First-principles data

When hexagonal NaBC in P63/mmc ((0001)-plane biaxial strain: +3%, cell clamped out of plane) is calculated with TM, the calculated minimum direct band gap is 1.286 eV.
We ran DSH on Cd2Br3Cl3 in C2 (at 1.5 GPa) and found that its calculated minimum direct band gap is 4.884 eV.